DFT results

Formula & Symmetry & Theory & Shear elastic modulus [GPa] & Young's modulus [GPa] \\
\hline
V$_{2}$WC$_{3}$ & P6$_{3}$/mmc, hexagonal & r²SCAN & 261 & 625 \\
Cs5KTi2O7 & P-1 & r²SCAN & 15 & 38 \\
Zr$_{2}$V$_{3}$Al & P6$_{3}$/mmc, hexagonal & r²SCAN & 43 & 114 \\
K3SrTe & P4/nmm & r²SCAN & 4 & 11 \\
δ′-dititanium nitride & - & r²SCAN & 115 & 289 \\
β-HfMo2O8 & C2/c & r²SCAN & 48 & 126 \\
KAl$_{3}$SnP$_{4}$ & R3m, rhombohedral & r²SCAN+rVV10 & 38 & 95 \\
Cs2TlP7 & Cc & r²SCAN+rVV10 & 5 & 14 \\
LiBe$_{2}$BS$_{4}$ & I$\bar{4}$, tetragonal & r²SCAN & 56 & 138 \\
NaPd$_{3}$Hg$_{5}$ & P6/mmm, hexagonal & r²SCAN & 9 & 27 \\
NbMo$_{7}$AsSe & P4mm, tetragonal & r²SCAN+D4 & 63 & 159 \\
Ir$_{3}$OsP$_{3}$Te$_{3}$Se$_{2}$ & R3, rhombohedral & r²SCAN+rVV10 & 110 & 272 \\
Ta$_{2}$O$_{3}$F$_{3}$ & R$\bar{3}$m, rhombohedral & r²SCAN & 68 & 180 \\
Li2ZrAlB8 & P6/mmm & r²SCAN & 110 & 258 \\
NaYMg2Cd4Te8 & P-3m1 & r²SCAN+rVV10 & 14 & 37 \\
Ti2Ni-type Hf$_{2}$Ni & - & r²SCAN & 57 & 148 \\